Simulation summary

Task: estimate the PET-OMAD-S (machine-learned potential) result for ordered GeS$_{0.5}$Se$_{0.5}$ (space group R$\bar{3}$m).
Answer: elastic stiffness coefficient c$_{44}$ 58.73 GPa, Poisson's ratio from the Hill-averaged bulk and shear moduli 0.274, isotropic aggregate V$_{P}$ 4.620 km s⁻¹, aggregate shear-wave velocity V$_{S}$ 2.579 km s⁻¹ and Debye temperature (elastic) 313.6 K

Q: What does PET-OMat-S (machine-learned potential) give for MgPdAu6 (space group I4/mmm)?
A: The elastic stiffness coefficient c$_{44}$ is 24.16 GPa, the Poisson's ratio from the Hill-averaged bulk and shear moduli is 0.416, the isotropic aggregate V$_{P}$ is 3.131 km s⁻¹, the aggregate shear-wave velocity V$_{S}$ is 1.189 km s⁻¹ and the Debye temperature (elastic) is 154.7 K.